| formula | space group | method | per-atom electron population of the occupied Sb(5s) states | DOS-weighted average of E − E_F over occupied Sb 5s states [eV] | per-atom electron population of the occupied Sb(5p) states | DOS-weighted average of E − E_F over occupied Sb 5p states [eV] |
|---|---|---|---|---|---|---|
| tetragonal SnNi4Sr2Sb3 | P-4m2 | r2SCAN | 1.7 | -9.96 | 3.9 | -3.47 |